DFT results

According to r²SCAN, SrRe2P2 [I4/mmm] has a density of 9.08 g/cm³, an energy above competing phases of 111 meV/atom, a cohesive energy of 5.30 eV/atom and a states at Fermi level of 0.67 per eV per atom.
According to r²SCAN, CuScTe2 [P3m1] has a formation energy of -0.90 eV/atom.
According to r²SCAN, LiMoO3 [P-1] has a density of 4.73 g/cm³, an energy above competing phases of 61 meV/atom and a cohesive energy of 5.34 eV/atom.
At the r²SCAN level, CsPbBrF2 [P4mm] shows a magnetic moment of 0.00 μB/atom.
According to rev-vdW-DF2, SnSb4 [R-3m] has a magnetic moment of 0.00 μB/atom.
At the r²SCAN level, Na2Zn3SiAs4 [Pm] shows a density of 4.47 g/cm³, an energy above competing phases of 40 meV/atom, a cohesive energy of 2.67 eV/atom and a states at Fermi level of 0.05 per eV per atom.
At the r²SCAN level, ZrNb3C4 [P-3m1] shows a density of 7.46 g/cm³, an energy above competing phases of 51 meV/atom, a cohesive energy of 7.63 eV/atom and a states at Fermi level of 0.46 per eV per atom.
At the r²SCAN level, K2Zn3O4 [C2/c] shows a volume of 14.5 Å³/atom.
According to the Wannier-Mott model (on r2SCAN's masses and permittivity), SrCu2SnSe4 [Ama2] has a radius of the exciton by the Wannier-Mott model of 37.3 Å and a binding energy of the exciton by the Wannier-Mott model of 0.021 eV.
At the r2SCAN+rVV10 level, scandium diiodide [P-3m1] shows a least plasma energy over polarisations of 0.51 eV, a share of sunlight that a flat surface absorbs of 69 %, a plasmonic quality −ε1/ε2 at 633 nm of 0.00 and a reflectance at 633 nm of 7 %.
According to r2SCAN+rVV10, BaAl2TeBr6 [P1] has a magnetic moment of 0.00 μB/atom.
According to phonons alone in PBEsol, at 300 K, Zr3InB [Pm-3m] has a mean free path of electrons at 300 K of 2.8 nm.